Calculated properties

## BaIr2B2 (I4/mmm), (101) surface, 11.1 Å film
HSEsol results
density of states within about 0.2 eV of the Fermi energy: 0.329 states/eV per atom

## BaGa2Al4, (110)-oriented film, about 9 Å thick (on the ordered crystal's own axes), with Ge for the outermost Ga
optB88-vdW results
remark: doubtful
density of states within about 0.2 eV of the Fermi energy: 0.259 states/eV per atom

## Au4InGa2 (R-3m), (10-11) surface, 10.9 Å film
HSE06 results
density of states within about 0.2 eV of the Fermi energy: 0.291 states/eV per atom

## monoclinic PtPd2Au (C2/m), (11-20)-oriented surface, 5.6 Å film
r²SCAN results
density of states within about 0.2 eV of the Fermi energy: 1.503 states/eV per atom

## TiAu2Al (Fm-3m), (110) surface, 9.0 Å film
HSE06 results
density of states within about 0.2 eV of the Fermi energy: 0.523 states/eV per atom

## face-centered cubic ruthenium metal, (1 1 0)-oriented surface, 16.0 Å film
AM05 results
density of states within about 0.2 eV of the Fermi energy: 1.171 states/eV per atom

## Ta6W5Ru (Immm), (001) surface, 13.6 Å film
PBEsol results
density of states within about 0.2 eV of the Fermi energy: 0.666 states/eV per atom

## hexagonal La3AgAl3Ge2 (P-62m), (10-10)-oriented surface, 12.6 Å film
HSE06 results
density of states within about 0.2 eV of the Fermi energy: 0.354 states/eV per atom

## orthorhombic HfCoSi3 (Cmmm), (1 0 0)-oriented surface, 7.6 Å film
PBEsol results
density of states within about 0.2 eV of the Fermi energy: 0.615 states/eV per atom

## tetragonal NbRhPtCu (I-4m2), (1 0 0)-oriented surface, 5.9 Å film
LDA results
density of states within about 0.2 eV of the Fermi energy: 1.138 states/eV per atom

## Sc6Zn5Sn (Cmmm), (010) surface, 21.3 Å film
PBEsol results
density of states within about 0.2 eV of the Fermi energy: 0.999 states/eV per atom

## HfPtNiIn, (110)-oriented film, about 9 Å thick, with Cd for the outermost In
PBEsol results
density of states within about 0.2 eV of the Fermi energy: 0.567 states/eV per atom

## tetragonal WRh2 (I41/amd), (0 0 1)-oriented surface, 17.2 Å film
r²SCAN results
density of states within about 0.2 eV of the Fermi energy: 0.704 states/eV per atom

## orthorhombic SrCa5Zn6 (Cmmm), (0 1 0)-oriented surface, 7.8 Å film
PBEsol results
density of states within about 0.2 eV of the Fermi energy: 0.894 states/eV per atom

## tetragonal RbMnSe2 (I-4m2), (1 0 0)-oriented surface, 7.9 Å film
r²SCAN results
density of states within about 0.2 eV of the Fermi energy: 0.480 states/eV per atom
spin polarization ratio near the Fermi energy: 98.61 %
largest local spin magnetic moment μ_spin: 4.092 μB

## cubic K3WS4 (I-43m), (0 0 1)-oriented surface, 19.0 Å film
WC results
remark: doubtful
density of states within about 0.2 eV of the Fermi energy: 0.694 states/eV per atom

## tetragonal CaCuPtGe2 (I-4m2), (1 0 0)-oriented surface, 6.3 Å film
r²SCAN+SOC results
remark: doubtful
density of states within about 0.2 eV of the Fermi energy: 0.568 states/eV per atom

## CrIr5, (10-10)-oriented film, about 12 Å thick ({11-20} on the underlying hexagonal axes), with Rh for the outermost Ir
LDA results
density of states within about 0.2 eV of the Fermi energy: 1.200 states/eV per atom

## NaCl-type plutonium antimonide, (0 0 1)-oriented surface, 15.3 Å film
mTASK results
density of states within about 0.2 eV of the Fermi energy: 1.940 states/eV per atom
spin polarization ratio near the Fermi energy: 95.70 %
largest local spin magnetic moment μ_spin: 5.206 μB

## monoclinic Zr2TaS6 (C2/m), 2D form, 2 layers
r²SCAN+D3(BJ) results
density of states within about 0.2 eV of the Fermi energy: 0.333 states/eV per atom

## tetragonal TiAu3Zn2 (P4/mmm), (1 1 0)-oriented surface, 6.5 Å film
HSE06 results
density of states within about 0.2 eV of the Fermi energy: 0.293 states/eV per atom
spin polarization ratio near the Fermi energy: -4.22 %
largest local spin magnetic moment μ_spin: 1.464 μB

## orthorhombic Mn5Ga6 (Immm), (0 0 1)-oriented surface, 5.9 Å film
PBEsol results
density of states within about 0.2 eV of the Fermi energy: 0.794 states/eV per atom
largest local spin magnetic moment μ_spin: 3.301 μB

## triclinic AuAsTe (P-1), (0 0 1)-oriented surface, 12.1 Å film
PBEsol results
density of states within about 0.2 eV of the Fermi energy: 0.402 states/eV per atom

## Zr3Fe2Cu, (110)-oriented film, about 9 Å thick, with Zn for the outermost Cu
WC results
density of states within about 0.2 eV of the Fermi energy: 0.824 states/eV per atom

## YNiAl3 (Pnma), (010) surface, 8.0 Å film
LDA results
density of states within about 0.2 eV of the Fermi energy: 0.588 states/eV per atom

## CrB-type YGe (Cmcm)
r²SCAN results
density of states within about 0.2 eV of the Fermi energy: 0.454 states/eV per atom
Fermi velocity averaged over the Fermi surface: 5.127 10⁵ m/s

## orthorhombic ScGe3 (Cmcm), (0 0 1)-oriented surface, 3.8 Å film
PBEsol results
density of states within about 0.2 eV of the Fermi energy: 0.249 states/eV per atom

## tetragonal BaPtGa3 (I4mm), (1 0 0)-oriented surface, 11.2 Å film
PBEsol results
density of states within about 0.2 eV of the Fermi energy: 0.622 states/eV per atom

## trigonal CoPt2Ni3 (P-3m1), (10-10)-oriented surface, 6.8 Å film
r²SCAN+rVV10 results
density of states within about 0.2 eV of the Fermi energy: 0.933 states/eV per atom
spin polarization ratio near the Fermi energy: -61.30 %
largest local spin magnetic moment μ_spin: 2.193 μB

## tetragonal MoGeSi (P4/nmm), (1 0 0)-oriented surface, 3.4 Å film
LDA results
density of states within about 0.2 eV of the Fermi energy: 0.315 states/eV per atom

## W6Ag (R-3), (10-10) surface, 6.9 Å film
optB88-vdW results
density of states within about 0.2 eV of the Fermi energy: 0.838 states/eV per atom

## orthorhombic TiMoAl4 (Imma), (1 1 0)-oriented surface, 8.2 Å film
PBEsol results
density of states within about 0.2 eV of the Fermi energy: 0.774 states/eV per atom
largest local spin magnetic moment μ_spin: 0.000 μB